## monoclinic HfO₂, point defect C_{O}, O site, CN = 3 (Hf), d_avg = 2.08 Å, M = 1 μB (q = +1), 0 μB (q = 0), metastable at q = 0
HSE06 hybrid DFT results
remark: it has rearranged away from the named sites; one charge is never the lowest (negative U)
mass-weighted structural difference ΔQ = (Σ m_i ΔR_i²)^½ between charge states +1 and 0: 5.10 amu^½ Å
largest single-atom relaxation between charge states +1 and 0: 0.50 Å

## 4H-SiC, point defect Os_{Si}, hexagonal Si site, spin moment 0 μB in charge state 0 and 1 μB in charge state -1
r2SCAN meta-GGA results
mass-weighted structural difference ΔQ = (Σ m_i ΔR_i²)^½ between charge states 0 and -1: 0.49 amu^½ Å
largest single-atom relaxation between charge states 0 and -1: 0.05 Å

## diamond cubic Si [#227], Fᵢ–Au_{Si} pair, overall spin moment 2 μB when the defect charge is 0, 1 μB when it is -1
r2SCAN meta-GGA results
remark: it has rearranged away from the named sites; the spin is unsure
mass-weighted structural difference ΔQ = (Σ m_i ΔR_i²)^½ between charge states 0 and -1: 7.43 amu^½ Å
largest single-atom relaxation between charge states 0 and -1: 0.84 Å

## beta-Si3N4 [P63/m], B on Si's site, net spin 1 μB at charge 0 and 0 μB at charge -1
r2SCAN meta-GGA results
mass-weighted structural difference ΔQ = (Σ m_i ΔR_i²)^½ between charge states 0 and -1: 0.98 amu^½ Å
largest single-atom relaxation between charge states 0 and -1: 0.11 Å